Q: What does PET-OMat-S (machine-learned potential) give for monoclinic BaPd₂As₂ [C2/m] (pressurized to 3 GPa)?
A: The enthalpy relative to the I4/mmm phase is -32.72 meV atom⁻¹.

Q: What does SevenNet-l3i5 (machine-learned potential) give for monoclinic La₂ScGaO₆ [C2/m]?
A: The V/N is 12.8 Å3/atom.

Task: estimate the DFT-HSE06 result for tetragonal Ni₉ZnAs₂ [P4/mmm].
Answer: E_form -0.12 eV per atom

Task: estimate the PET-OMat-S (machine-learned potential) result for orthorhombic K₂TlBr₃ [Immm].
Answer: lowest Γ-point phonon frequency excluding acoustic modes (imaginary reported as negative) 34.55 cm-1